Within TM, intermetallic RuAg₆IrPd in Imm2, no. 44 (remark: doubtful: it includes the strain energy of another functional's geometry) is found to have a mixing enthalpy with respect to Immm RuAg₆Pd₂ and Immm RuAg₆Ir₂ of -5.487 meV per atom.